Simulation summary

Compound & Case & Theory & Remark & Ga 2p core-level shift (CLS) from the mean Ga binding energy in the pristine film [eV] \\
\hline
am-InGaZnO$_{4}$ & Ga atom (neighbours O at 1.90, 1.90, 1.96, 2.00 and 2.01 Å; nearest metal In at 3.12 Å), pristine structure from quench run 4 & r2SCAN ΔSCF & not checked against measurements; a learned potential made the glass & -0.10 \\
am-Ga$_{2}$O$_{3}$ & Ga atom (with a share of the trapped electrons; neighbours O at 1.87, 1.96 and 2.02 Å; nearest metal Ga at 2.63 Å; 1.26 Å from the defect) at an O vacancy (charge 0; the missing O was bonded to 2 Ga; nearest metals Ga at 1.3 Å, Ga at 1.6 Å, Ga at 3.0 Å, Ga at 3.5 Å and Ga at 3.7 Å) & LAK ΔSCF on r2SCAN geometries & not checked against measurements; a learned potential made the glass; includes a lasting rearrangement of the glass & 0.09 \\